First-principles data

We ran DFT-PBEsol on InGa2BAs4 (Cm) and found that its softest optical mode frequency at q = 0 (negative if unstable) is 44.46 cm⁻¹.
When La5RuTe4 (I4/m) is calculated with PET-OMAD-S (machine-learned potential), the softest optical mode frequency at q = 0 (negative if unstable) is 43.60 cm⁻¹.
We ran DFT-PBEsol on Ca2PdAl3 (P6_3/mmc) and found that its softest optical mode frequency at q = 0 (negative if unstable) is 104.0 cm⁻¹.
When Sc2BiSe (R-3m) is calculated with PET-MAD-S 1.6 (machine-learned potential), the softest optical mode frequency at q = 0 (negative if unstable) is 113.0 cm⁻¹.
We ran PET-OMat-S+D3(BJ) (machine-learned potential) on GaBP2 (P3m1) and found that its softest optical mode frequency at q = 0 (negative if unstable) is 60.31 cm⁻¹.
When Hf2ZrCo3 (P4/mmm) is calculated with PET-OMat-S (machine-learned potential), the softest optical mode frequency at q = 0 (negative if unstable) is 61.07 cm⁻¹.
When LiMgCl2Br (P2_1/m) is calculated with DFT-PBEsol, the softest optical mode frequency at q = 0 (negative if unstable) is 54.17 cm⁻¹.
We ran MACE-MPA-0 (machine-learned potential) on Ru2PtNiAl4 (P4mm) and found that its softest optical mode frequency at q = 0 (negative if unstable) is 73.11 cm⁻¹.
We ran MACE-MPA-0 (machine-learned potential) on NbIr8 (I4/mmm) and found that its softest optical mode frequency at q = 0 (negative if unstable) is 96.64 cm⁻¹.
We ran GAM on IrGeP (Pmn2_1) and found that its softest optical mode frequency at q = 0 (negative if unstable) is 112.1 cm⁻¹.
When Sc4IrCu2In (R-3m) is calculated with DFT-PBEsol, the softest optical mode frequency at q = 0 (negative if unstable) is 61.29 cm⁻¹.
When Rb2Cu2ZrS4 (C2/m) is calculated with DFT-PBEsol, the softest optical mode frequency at q = 0 (negative if unstable) is 66.28 cm⁻¹.